Calculated properties

aqueous-phase scission of the silicon–germanium bond in SiH(GeH3)(SiH3)-GeH3 (a molecular model for SiGe) by HF, 3 extra explicit H2O, [etchant] = 1 M, associative pathway
functional: r2SCAN-D4/SMD//B3LYP-D4
remark: this method missed its lab check; the change with temperature is unreliable; ωB97M-V's barriers for Ge and SiGe are far above those from measured etch rates
log10(k_Eyring/s⁻¹) per bond at 80 °C with 1 mol/L etchant: -4.3